When the neutral palladium vacancy (V_Pd) in Sc4Ru3Pd [P4/mmm, tetragonal] (32-atom supercell, referenced to the pure elements) is calculated with r²SCAN+rVV10, the formation energy is 2.52 eV.
We ran PBEsol on a neutral C vacancy (site 2 of 6) in TiMoSiC3 [P3m1] (48-atom cell, from the pure elements) (remark: doubtful) and found that its formation energy is -0.53 eV.
We ran r2SCAN on the neutral selenium vacancy (V_Se) (next to 1 Cd and 3 Hg) in Cd5HgS3Se3 [P3m1, trigonal] (48-atom supercell, referenced to the pure elements) and found that its formation energy is 2.02 eV.
When the neutral titanium vacancy (V_Ti) in BaTiRhP2 [I-4m2, tetragonal] (25-atom supercell, referenced to the pure elements) is calculated with OFR2 (remark: doubtful: it includes the strain energy of another functional's geometry), the formation energy is 2.97 eV.
We ran AM05 on a neutral Cu-on-Mg antisite (next to 1 Cu, 12 Mg and 1 Y) in Mg11YCu [C2/m] (52-atom cell, from the pure elements) (remark: doubtful: it includes the strain energy of another functional's geometry) and found that its formation energy is 0.56 eV.
We ran PBEsol on the neutral gold vacancy (V_Au) in Y4AuGaO [P21/m, monoclinic] (28-atom supercell, referenced to the pure elements) and found that its formation energy is 3.00 eV.
When the neutral niobium vacancy (V_Nb) in Nb2Ni3Si [R-3m, rhombohedral] (24-atom supercell, referenced to the pure elements) is calculated with PBEsol, the formation energy is 2.39 eV.
When a neutral interstitial hydrogen atom (H_i) in rubidium oxide [R-3m, rhombohedral] (24-atom simulation cell, Rb-rich chemical potentials) is calculated with PET-OMat-S (machine-learned potential), the formation energy is -1.31 eV.